Calculations on Ag₃AuSr₄ (space group #25) (constrained to the Sr₄AuZn₃ lattice) with hybrid DFT (HSE06) yield an average DOS within approximately ±0.2 eV of the Fermi level of 0.459 states/eV per atom.
Calculations on In₄Mn₃PdY₂ (space group #115) with DFT (PBEsol) yield an average DOS within approximately ±0.2 eV of the Fermi level of 0.781 states/eV per atom, a spin polarisation of the electronic states near the Fermi level of -24.91 % and a max. atomic spin moment m_s of 3.810 Bohr magnetons.
With PBEsol+SOC, we obtain for PtReSe₂Te₂ (space group #164) (remark: doubtful: the run may have ended in a false, metastable or unconverged electronic or spin state) an average DOS within approximately ±0.2 eV of the Fermi level of 0.640 states/eV per atom, a max. atomic spin moment m_s of 0.519 Bohr magnetons and a maximum absolute local orbital moment of 0.100 Bohr magnetons.
With DFT (r2SCAN), we obtain for CoGaAl2 (space group Cmcm) (-1% biaxial strain in the (010) plane) an average DOS within approximately ±0.2 eV of the Fermi level of 0.345 states/eV per atom, an E_strain of 1.669 meV atom⁻¹ and an average in-plane normal stress (+ tensile, − compressive) of -2.045 GPa.
With DFT (r2SCAN), we obtain for C₃Si₇ (space group #8) (+1.6% (001) biaxial strain) an average DOS within approximately ±0.2 eV of the Fermi level of 0.091 states/eV per atom, an E_strain of 6.607 meV atom⁻¹ and an average in-plane normal stress (+ tensile, − compressive) of 4.692 GPa.
Calculations on CrMo₂NbN₄ (space group #156) (constrained to the HfMo₂CrN₄ lattice) with DFT (PBEsol) yield an average DOS within approximately ±0.2 eV of the Fermi level of 0.547 states/eV per atom.
Calculations on CoTa₂ (space group #140) (+1% (110) biaxial strain) with TM (remark: doubtful: the average over energy may be far from the value at the Fermi level itself, and can even change the other way) yield an average DOS within approximately ±0.2 eV of the Fermi level of 0.889 states/eV per atom.
Calculations on AgZrGe (space group #139) (constrained to the ZrCuGe lattice) with hybrid DFT (HSE06) yield an average DOS within approximately ±0.2 eV of the Fermi level of 0.206 states/eV per atom.
With optB88-vdW, we obtain for Ga₂Mn₂Y₂C (space group #12) an average DOS within approximately ±0.2 eV of the Fermi level of 0.833 states/eV per atom and a spin polarisation of the electronic states near the Fermi level of -18.07 %.
With DFT (PBEsol), we obtain for Mo2FeGaN (space group P4/mmm) an average DOS within approximately ±0.2 eV of the Fermi level of 0.547 states/eV per atom, a spin polarisation of the electronic states near the Fermi level of -15.30 %, a G_H of 121.8 GPa, a Young's modulus (Voigt–Reuss–Hill average) of 315.3 GPa, a second-order elastic constant C11 of 551.9 GPa and a second-order elastic constant C12 of 91.95 GPa.
Calculations on InRh₂Mn (space group #123) (-1% (001) biaxial strain) with WC yield an average DOS within approximately ±0.2 eV of the Fermi level of 0.667 states/eV per atom, a ⟨v_F⟩ of 2.488 10⁵ m/s, a spin polarisation of the electronic states near the Fermi level of 70.03 % and a max. atomic spin moment m_s of 3.622 Bohr magnetons.
Calculations on AuNi₂ZrHf (space group #65) with BEEF-vdW yield an average DOS within approximately ±0.2 eV of the Fermi level of 0.653 states/eV per atom.